At the r2SCAN+rVV10//rev-vdW-DF2 level, Rh(acac)3* ⟶ Rh(acac)2* + acac* over Rh(211) at a precoverage of 5.6 NH nm⁻² (1.78 nm² cell, acac: acetylacetonate) (remark: the same calculation in rev-vdW-DF2 missed its lab check on clean surfaces' barriers; DFT didn't follow the whole path; the slab's lower magnetic state isn't used; it binds differently on the clean surface; the clean surface's value is doubtful) shows a transition-state energy relative to that on the clean surface, both referenced to the gas phase of 2.10 eV. At the rev-vdW-DF2 level, Cl elimination from adsorbed Ta(CH₃)₃Cl₂ to adsorbed Ta(CH₃)₃Cl on Al-terminated Al₃Ta(110) already carrying 7.2 Cl/nm² (simulation cell of 1.4 nm² in the surface plane) (remark: this method missed its lab check on clean surfaces' barriers; the layer has a lower arrangement that the search missed; the barrier may be far too high, as the path may not begin at the reactant's lowest pose; the surface itself rearranges; counts from the reactant's rearranged layer; may include a further rebuilding of the surface; only an estimate, as no saddle converged; it binds differently on the clean surface) shows a transition-state energy relative to that on the clean surface, both referenced to the gas phase of 1.28 eV. At the RPBE//rev-vdW-DF2 level, the reaction H2* → 2 H* on Ir(211) precovered with 2.2 acac per nm² (1.82 nm² cell, acac: acetylacetonate) (remark: the saddle is mainly another motion than the bond's breaking; the clean surface's value is doubtful; the clean surface's cell may differ in width) shows a transition-state energy relative to that on the clean surface, both referenced to the gas phase of 0.13 eV. According to RPBE//rev-vdW-DF2, the reaction Mo(PhMe)2* → Mo(cyclo[C(CH2)CHCHCHCHCH])(PhMe)* + H* on Mo(110) precovered with 9.1 CO per nm² (simulation cell of 1.75 nm² in the surface plane) has a transition-state energy relative to that on the clean surface, both referenced to the gas phase of 1.18 eV. At the rev-vdW-DF2 level, the reaction Ru(C2H5)Cp(CO)2* → Ru(CH3CH)Cp(CO)2* + H* on Ru(10-15) precovered with 8.9 O per nm² (1.69 nm² cell) (remark: this method missed its lab check on clean surfaces' barriers; the layer has a lower arrangement that the search missed; the layer rearranges into a higher form than its reference, and a lower one may exist; the search may have missed a lower arrangement of the layer; it binds differently on the clean surface) shows a transition-state energy relative to that on the clean surface, both referenced to the gas phase of 1.78 eV. According to rev-vdW-DF2, the reaction Ti(CH3)Cl3* → Ti(CH2)Cl3* + H* on Al-terminated γ-TiAl(110) precovered with 8.8 Cl per nm² (1.37 nm² cell) (remark: this method missed its lab check on clean surfaces' barriers; the layer has a lower arrangement that the search missed; the surface itself rearranges; counts from the reactant's rearranged layer; the search may have missed a lower arrangement of the layer; may include a further rebuilding of the surface; the layer is metastable; it binds differently on the clean surface) has a transition-state energy relative to that on the clean surface, both referenced to the gas phase of 1.82 eV. According to RPBE//rev-vdW-DF2, the decomposition of SiH₃Cl* to SiH₂Cl* + H* over silicon-terminated Mo₃Si(110) with preadsorbed iodine (5.9 atoms/nm²) (simulation cell of 1.35 nm² in the surface plane) (remark: the layer rearranges into a higher form than its reference, and a lower one may exist; getting through the layer probably has a higher barrier; it binds differently on the clean surface) has a transition-state energy relative to that on the clean surface, both referenced to the gas phase of 2.25 eV. According to r2SCAN+rVV10//rev-vdW-DF2, the elementary step WOCl₄* → WCl₄* + O* on Si-terminated WSi₂(112) (tetragonal phase) at an initial O* coverage of 12.1 nm⁻² (simulation cell of 1.24 nm² in the surface plane) (remark: the same calculation in rev-vdW-DF2 missed its lab check on clean surfaces' barriers; the barrier may be far too high, as the path may not begin at the reactant's lowest pose; the surface itself rearranges; the layer rearranges into a higher form than its reference, and a lower one may exist; may include a further rebuilding of the surface; it binds differently on the clean surface) has a transition-state energy relative to that on the clean surface, both referenced to the gas phase of 1.67 eV. At the rev-vdW-DF2 level, the reaction SiCl4* → SiCl3* + Cl* on Ni/Si-terminated NiSi(111) precovered with 7.8 Ni per nm² (1.16 nm² cell) (remark: this method missed its lab check on clean surfaces' barriers; DFT didn't follow the whole path; it binds differently on the clean surface) shows a transition-state energy relative to that on the clean surface, both referenced to the gas phase of -0.86 eV. At the RPBE//rev-vdW-DF2 level, the reaction Co(EtCp)2* → Co(cyclo[C(CHCH3)CHCHCHCH])(EtCp)* + H* on Si-terminated CoSi2(111) precovered with 6.1 Co per nm² (1.49 nm² cell) (remark: it binds differently on the clean surface) shows a transition-state energy relative to that on the clean surface, both referenced to the gas phase of -0.64 eV. According to r2SCAN+rVV10//rev-vdW-DF2, the surface reaction RhCl(CO)₂(ads) → Rh(CO)₂(ads) + Cl(ads) on Al/Rh-terminated RhAl(110) initially covered with 11.9 H adatoms per nm² (simulation cell of 1.01 nm² in the surface plane) (remark: the same calculation in rev-vdW-DF2 missed its lab check on clean surfaces' barriers; the barrier may be too high, as the path starts above the reactants' lowest state; the saddle has no imaginary mode on a rigid slab; the clean surface's value is doubtful) has a transition-state energy relative to that on the clean surface, both referenced to the gas phase of 1.07 eV. At the rev-vdW-DF2 level, the surface step CoH(PF₃)₄(ads) → CoH(PF₃)₃(ads) + PF₃(ads) on Co/Si-terminated CoSi(100) with a preadsorbed I coverage of 3.8 nm⁻² (simulation cell of 1.56 nm² in the surface plane) (remark: this method missed its lab check on clean surfaces' barriers; the search may have missed a lower arrangement of the layer; the clean surface's value is doubtful) shows a transition-state energy relative to that on the clean surface, both referenced to the gas phase of 0.88 eV. At the rev-vdW-DF2 level, the reaction Si3H8* → SiH3SiH2* + SiH3* on Si-terminated C54-TiSi2(111) precovered with 15.4 F per nm² (1.36 nm² cell) (remark: this method missed its lab check on clean surfaces' barriers; the layer has a lower arrangement that the search missed; the surface itself rearranges; counts from the reactant's rearranged layer; the top may be too high, as its layer is in a higher form than the reactant's; may include a further rebuilding of the surface; only an estimate, as no saddle converged; it binds differently on the clean surface) shows a transition-state energy relative to that on the clean surface, both referenced to the gas phase of 2.99 eV. According to r2SCAN+rVV10//rev-vdW-DF2, the splitting of H₂* into 2 H* on Al-terminated Al₃Ti(110) with Al precoverage of 17.1 per nm² (simulation cell of 1.4 nm² in the surface plane) (remark: the same calculation in rev-vdW-DF2 missed its lab check on clean surfaces' barriers; DFT didn't follow the whole path; the clean surface's value is doubtful; it binds differently on the clean surface) has a transition-state energy relative to that on the clean surface, both referenced to the gas phase of 0.62 eV. At the r2SCAN+rVV10//rev-vdW-DF2 level, the reaction Al(CH3CH(CH2)CH3)3* → Al(CH3CH(CH2)CH3)2* + CH3CH(CH2)CH3* on Al/Ni-terminated NiAl(110) precovered with 1.8 dmap per nm² (1.64 nm² cell, dmap: 1-dimethylamino-2-propoxide) (remark: the same calculation in rev-vdW-DF2 missed its lab check on clean surfaces' barriers; the layer rearranges into a higher form than its reference, and a lower one may exist; the search may have missed a lower arrangement of the layer; it binds differently on the clean surface) shows a transition-state energy relative to that on the clean surface, both referenced to the gas phase of 1.07 eV. At the RPBE//rev-vdW-DF2 level, SiH₂I₂(ads) → SiHI₂(ads) + H(ads) on MoSi₂(112) (tetragonal, Si termination, F precoverage 14.5 nm⁻²) (simulation cell of 1.24 nm² in the surface plane) (remark: the layer has a lower arrangement that the search missed; the surface itself rearranges; the layer rearranges into a higher form than its reference, and a lower one may exist; may include a further rebuilding of the surface; the clean surface was searched harder than the layer; it binds differently on the clean surface) shows a transition-state energy relative to that on the clean surface, both referenced to the gas phase of 1.87 eV. At the optB88-vdW//rev-vdW-DF2 level, the reaction Al(CH3CH(CH2)CH3)3* → Al(CH3CH(CH2)CH3)2* + CH3CH(CH2)CH3* on Al-terminated RuAl(100) precovered with 2.5 (Cp) per nm² (simulation cell of 1.61 nm² in the surface plane) (remark: the same calculation in rev-vdW-DF2 missed its lab check on clean surfaces' barriers; the clean surface was searched harder than the layer; it binds differently on the clean surface) shows a transition-state energy relative to that on the clean surface, both referenced to the gas phase of 0.68 eV. According to optB88-vdW//rev-vdW-DF2, the reaction Cu(P(CH3)3)(acac)* → Cu(P(CH3)3)* + acac* on Al-terminated θ-CuAl2(001) precovered with 15.9 Al per nm² (1.83 nm² cell, acac: acetylacetonate) (remark: the same calculation in rev-vdW-DF2 missed its lab check on clean surfaces' barriers; the saddle has no imaginary mode on a rigid slab; it binds differently on the clean surface; the clean surface's value is doubtful) has a transition-state energy relative to that on the clean surface, both referenced to the gas phase of 0.84 eV. At the RPBE//rev-vdW-DF2 level, the reaction SiH₂Cl₂* → SiHCl₂* + H* on Ru/Si-terminated CsCl-type RuSi(110) precovered with 14.4 Si per nm² (simulation cell of 0.97 nm² in the surface plane) (remark: it binds differently on the clean surface) shows a transition-state energy relative to that on the clean surface, both referenced to the gas phase of 1.48 eV. According to RPBE//rev-vdW-DF2, the reaction H2* → 2 H* on Al/Ir-terminated IrAl(110) precovered with 2.9 N(CH3)2 per nm² (1.02 nm² cell) (remark: the saddle is mainly another motion than the bond's breaking; the clean surface's value is doubtful) has a transition-state energy relative to that on the clean surface, both referenced to the gas phase of 0.12 eV. At the r2SCAN+rVV10//rev-vdW-DF2 level, the reaction SiH2I2* → SiH2I* + I* on Si-terminated PtSi(011) (axes b < a < c) precovered with 4.4 PF3 per nm² (simulation cell of 1.58 nm² in the surface plane) (remark: the same calculation in rev-vdW-DF2 missed its lab check on clean surfaces' barriers; the layer has a lower arrangement that the search missed; the surface itself rearranges; the layer rearranges into a higher form than its reference, and a lower one may exist; the search may have missed a lower arrangement of the layer; it binds differently on the clean surface) shows a transition-state energy relative to that on the clean surface, both referenced to the gas phase of 0.69 eV. According to optB88-vdW//rev-vdW-DF2, the decomposition of NiCl₂* to NiCl* + Cl* over silicon-terminated NiSi₂(111) with preadsorbed nickel (15.6 atoms/nm²) (simulation cell of 1.15 nm² in the surface plane) (remark: the same calculation in rev-vdW-DF2 missed its lab check on clean surfaces' barriers; the clean surface's value is doubtful) has a transition-state energy relative to that on the clean surface, both referenced to the gas phase of -0.02 eV. At the optB88-vdW//rev-vdW-DF2 level, the reaction NbH3Cp2* → NbH2Cp2* + H* on Si-terminated NbSi2(10-12) precovered with 4.9 I per nm² (simulation cell of 2.05 nm² in the surface plane) (remark: the same calculation in rev-vdW-DF2 missed its lab check on clean surfaces' barriers; the surface itself rearranges; it binds differently on the clean surface) shows a transition-state energy relative to that on the clean surface, both referenced to the gas phase of 0.55 eV. At the rev-vdW-DF2 level, the reaction Si3H8* → SiH3SiHSiH3* + H* on Si-terminated IrSi(011) (axes b < a < c) precovered with 2.5 CH2CHCH2 per nm² (simulation cell of 1.57 nm² in the surface plane) (remark: this method missed its lab check on clean surfaces' barriers; the layer rearranges into a higher form than its reference, and a lower one may exist; it binds differently on the clean surface; the clean surface's value is doubtful) shows a transition-state energy relative to that on the clean surface, both referenced to the gas phase of 1.00 eV.